Calculated properties

Hf2O7Y2 pyrochlore, window: 120 400 by HSE06 → dominant Raman peak position (HSE06, 120–400 cm⁻¹ window) 308 1/cm, dS/dΩ of the strongest Raman line within 120–400 cm⁻¹ (HSE06) 132.9 10⁻⁹ per cm and steradian, sum of HSE06 scattering efficiencies of all Raman peaks from 120 to 400 cm⁻¹ excluding longitudinal optical phonons 159.9 10⁻⁹ per cm and steradian, Raman area ratio A_peak/A_total (strongest peak within 120–400 cm⁻¹ over full spectrum, HSE06) 59 %, maximum phonon frequency ω_max at Γ (HSE06, no NAC) 806 1/cm
GeSe4Zn2 (I-42m), window: 120 400 by HSE06 (remark: with a line 93% as strong at 134 cm⁻¹) → dominant Raman peak position (HSE06, 120–400 cm⁻¹ window) 212 1/cm
BaC4O4 (I4/mcm), window: 120 400 by HSE06 (remark: with a line 99% as strong at 165 cm⁻¹) → dominant Raman peak position (HSE06, 120–400 cm⁻¹ window) 132 1/cm